First-principles data

[r2SCAN] LaMg12 (I4/mmm, #139): compression modulus = 40 GPa
[HSE06 with spin-orbit coupling where it matters, over all directions] NbRhGe (F-43m, #216): CBM effective mass = 0.25 mₑ
[r2SCAN+rVV10] AuSbTe (P-1, #2): calculated E_gap = 0.00 eV
[r2SCAN] Zr5Pt3 (P6_3/mcm, #193): enthalpy of formation = -0.90 eV/atom
[r2SCAN+rVV10] CuSn2S4 (Fd-3m, #227): smallest eigenvalue of the plasma frequency tensor = 3.26 eV, second-highest principal plasma energy divided by the highest = 1, integrated solar absorptance A_sol of an optically flat surface = 68 %, visible light transmittance of a film 200 nm thick = 1 %, negative of the ratio of the real to the imaginary part of the permittivity at 555 nm = 0.00, reflectivity at 555 nm = 29 %
[G0W0 from HSE06, with spin-orbit coupling where it matters, at 300 K] PbSn2PoTe2 (I4/mmm, #139), start: HSE06, carriers: electrons: n-type DOS effective mass m_d* at the G₀W₀ level = 1.32 mₑ
[r2SCAN] Bi2O2(SO4) (C2/c), (001) surface: surface energy per unit area = 0.44 J m-2
[HSE06] CaB2O4 (C2/c): calculated lowest direct bandgap = 7.31 eV